Simulation summary

Sr3NiZn3 (C2/m)
functional: r2SCAN
Ni 3d orbital occupancy per atom: 9.2
nickel 3d band centre (filled states only, Fermi level at zero): -1.46 eV
Zn 3d orbital occupancy per atom: 10
zinc 3d band centre (filled states only, Fermi level at zero): -7.31 eV

SrCa3La2Sb2O12 (P1)
functional: r2SCAN
energy separation between the two highest valence bands: 0.00 eV

Zr2Pd3Au2 (C2/m)
functional: r2SCAN
mean Bader effective charge QB of Zr: 1.80 e
mean Bader effective charge QB of Pd: -0.60 e
mean Bader effective charge QB of Au: -0.89 e

Rb2Y2PaS6 (C2/m)
functional: r2SCAN+rVV10
electron eff. mass (7° off the (100) normal): 1.5 m_0
b-axis electron effective mass: 1.5 m_0
effective mass of electrons at an angle of 7° to the crystallographic c axis: 1.6 m_0

MgMn2O4 (I4_1/a)
functional: r2SCAN+U
average QTAIM atomic volume of Mg: 5.3 Å^3
average QTAIM atomic volume of Mn: 7.8 Å^3
average QTAIM atomic volume of O: 13.7 Å^3

ordered YMg0.8Zn0.2 (P4/mmm)
functional: r2SCAN
g(EF): 0.85 per eV per atom

BiGa2S4 (P4/nnc)
functional: r2SCAN
electron DOS mass mde: 7.5 m_0
effective density of states at the conduction band edge at 300 K: 5.1e+20 per cm³
energy separation to the next conduction band: 0.00 eV
hole effective mass mh*: 2.2 m_0
effective hole mass for density of states calculations: 3.8 m_0
effective density of states at the valence band edge at 300 K: 1.9e+20 per cm³

KCuSeBr6 (C2)
functional: r2SCAN+rVV10
energy separation between the two highest valence bands: 0.00 eV